| Crystal | Case | Functional | Remark | Result |
|---|---|---|---|---|
| decomposition of adsorbed MoBr4 to adsorbed MoBr3 and adsorbed Br on silicon-terminated tetragonal MoSi2(112) with 6.5 preadsorbed bromine atoms per square nanometer | cell cross-section 1.24 nm^2 | RPBE//rev-vdW-DF2 | the layer has a lower arrangement that the search missed; the saddle has no imaginary mode on a rigid slab; the surface itself rearranges; the layer rearranges into a higher form than its reference, and a lower one may exist; getting through the layer probably has a higher barrier | energy of the transition state relative to the gas-phase reactant 4.31 eV |
| reaction SiHCl3* → SiHCl2* + Cl* on Si-terminated MnP-type RhSi(011) (axes b < a < c) precovered with 3.8 CH2CHCH2 per nm² | cell cross-section 1.58 nm^2 | r2SCAN+rVV10//rev-vdW-DF2 | the same calculation in rev-vdW-DF2 missed its lab check on clean surfaces' barriers; the layer has a lower arrangement that the search missed; the layer rearranges into a higher form than its reference, and a lower one may exist; any barrier to entering the layer is left out; the saddle is mainly another motion than the bond's breaking; further bonds break past the saddle | energy of the transition state relative to the gas-phase reactant 0.06 eV |
| the reaction SiF2I2* → SiF2I* + I* on Si/Ti-terminated Ti5Si3(0001) | - | rev-vdW-DF2 | this method missed its lab check; the program warned about an electronic state; it probably has a faster way to split | energy of the transition state relative to the gas-phase reactant -2.55 eV |
| reaction Ru(EtCp)2* → Ru(cyclo[C(CH2CH3)CCHCHCH])(EtCp)* + H* on Ru(10-15) precovered with 11.8 H per nm² | cell cross-section 1.69 nm^2 | rev-vdW-DF2 | this method missed its lab check on clean surfaces' barriers | energy of the transition state relative to the gas-phase reactant -0.84 eV; energy of the transition state less that on the clean surface, both relative to the gas 1.67 eV |
| decomposition of SiH3N(CH3)2* to SiH2N(CH3)2* + H* on Co/Si-terminated CoSi(100) preloaded with 1.9 (Cp)/nm² | cell cross-section 1.56 nm^2 | optB88-vdW//rev-vdW-DF2 | the same calculation in rev-vdW-DF2 missed its lab check on clean surfaces' barriers | energy of the transition state relative to the gas-phase reactant -1.77 eV |
| Si3H8* scission to SiH3SiH2SiH2* + H* on Si-terminated IrSi (011) (axis convention b < a < c) precovered by 5.1 F nm⁻² | cell cross-section 1.57 nm^2 | r2SCAN+rVV10//rev-vdW-DF2 | the same calculation in rev-vdW-DF2 missed its lab check on clean surfaces' barriers; any barrier to entering the layer is left out | energy of the transition state relative to the gas-phase reactant -0.87 eV |
| reaction Rh(acac)(cod)* → Rh(acac)* + cod* on Rh(211) precovered with 7.9 O per nm² | 1.78 nm² cell, acac: acetylacetonate, cod: 1,5-cyclooctadiene | rev-vdW-DF2 | this method missed its lab check on clean surfaces' barriers; the surface itself rearranges; any barrier to entering the layer is left out; DFT didn't follow the whole path | energy of the transition state relative to the gas-phase reactant -0.28 eV |
| reaction Pt(CH2CHCH2)2* → Pt(CH2CHCH2)* + CH2CHCH2* on Si-terminated PtSi(011) (axes b < a < c) precovered with 15.8 Si per nm² | cell cross-section 1.58 nm^2 | optB88-vdW//rev-vdW-DF2 | the same calculation in rev-vdW-DF2 missed its lab check on clean surfaces' barriers; the barrier may be far too high, as the path may not begin at the reactant's lowest pose; the surface itself rearranges; the search may have missed a lower arrangement of the layer | energy of the transition state relative to the gas-phase reactant -2.46 eV |
| the reaction CH3OH* → CH3* + OH* on Mo(110) precovered with 1.8 CH2CHCHCH2 per nm² | 1.12 nm² cell | optB88-vdW//rev-vdW-DF2 | the same calculation in rev-vdW-DF2 missed its lab check on clean surfaces' barriers; the layer has a lower arrangement that the search missed; any barrier to entering the layer is left out | energy of the transition state relative to the gas-phase reactant 0.18 eV |
| decomposition of surface-bound SiH2I2 to surface-bound SiH2I and I on Si-terminated Mo3Si(110) bearing an I precoverage of 5.9 per nm² | cell cross-section 1.35 nm^2 | r2SCAN+rVV10//rev-vdW-DF2 | the same calculation in rev-vdW-DF2 missed its lab check on clean surfaces' barriers; any barrier to entering the layer is left out; only an estimate, as no saddle converged | energy of the transition state relative to the gas-phase reactant 1.50 eV |
| reaction HCl* → Cl* + H* on Ni-terminated δ-Ni2Si(100) (axes b < a < c) precovered with 5.7 Cl per nm² | cell cross-section 1.05 nm^2 | RPBE//rev-vdW-DF2 | any barrier to entering the layer is left out | energy of the transition state relative to the gas-phase reactant 0.13 eV |
| dissociation of Al(CH3)2Cl* into Al(CH3)Cl* and CH3* on the Al-terminated Al3Ta(110) slab precovered by CH3O at 8.6 per nm² | cell cross-section 1.4 nm^2 | RPBE//rev-vdW-DF2 | the layer has a lower arrangement that the search missed; the surface itself rearranges; the layer rearranges into a higher form than its reference, and a lower one may exist | energy of the transition state relative to the gas-phase reactant 2.73 eV |
| reaction Ti(N(CH3)2)3(Cp)* → Ti(cyclo[CCHCHCHCH])(N(CH3)2)3* + H* on Si-terminated C54-TiSi2(111) precovered with 17.6 Ti per nm² | cell cross-section 1.82 nm^2 | r2SCAN+rVV10//rev-vdW-DF2 | the same calculation in rev-vdW-DF2 missed its lab check on clean surfaces' barriers; the program warned about an electronic state | energy of the transition state relative to the gas-phase reactant -3.68 eV |
| reaction TiCl4* → TiCl3* + Cl* on Al-terminated γ-TiAl(110) precovered with 3.7 CH3CH(CH2)CH3 per nm² | cell cross-section 1.37 nm^2 | optB88-vdW//rev-vdW-DF2 | the same calculation in rev-vdW-DF2 missed its lab check on clean surfaces' barriers; the barrier may be too high, as the path starts above the reactants' lowest state; the surface itself rearranges; the layer rearranges into a higher form than its reference, and a lower one may exist; may include a further rebuilding of the surface; any barrier to entering the layer is left out | energy of the transition state relative to the gas-phase reactant -0.55 eV |
| surface reaction Si3H8* → SiH3SiH2SiH2* + H* on silicon-terminated tetragonal WSi2(112) precovered with 9.6 CO/nm² | cell cross-section 1.24 nm^2 | optB88-vdW//rev-vdW-DF2 | the same calculation in rev-vdW-DF2 missed its lab check on clean surfaces' barriers; the layer has a lower arrangement that the search missed; the surface itself rearranges; counts from the reactant's rearranged layer; the top may be too high, as its layer is in a higher form than the reactant's; the search may have missed a lower arrangement of the layer; may include a further rebuilding of the surface; the layer is metastable; only an estimate, as no saddle converged; the top lies below the separated reactants or products | energy of the transition state relative to the gas-phase reactant 0.75 eV |
| the reaction SiH3N(CH3)2* → N(CH3)2* + SiH3* on Si-terminated NiSi2(111) precovered with 5.2 CH2CHCH2 per nm² | 1.15 nm² cell | rev-vdW-DF2 | this method missed its lab check on clean surfaces' barriers; the layer has a lower arrangement that the search missed; the barrier may be too high, as the path starts above the reactants' lowest state; the surface itself rearranges; the search may have missed a lower arrangement of the layer; the path may rise further; only an estimate, as no saddle converged | energy of the transition state relative to the gas-phase reactant 1.98 eV |